With r²SCAN+D3(BJ)-ATM, we obtain for AgBiSb2Te4 (I4/mmm) (remark: doubtful: the cell and its end members may not have kept one structure) an energy of mixing from AgSb3Te4 and AgBi3Te4 in the I4/mmm structure of -0.905 meV/atom.
Calculations on AgBi<sub>2</sub>SbTe<sub>4</sub> (I4/mmm) with BLYP (remark: doubtful: it includes the strain energy of another functional's geometry) yield an energy of mixing from AgSb3Te4 and AgBi3Te4 in the I4/mmm structure of 4.162 meV/atom.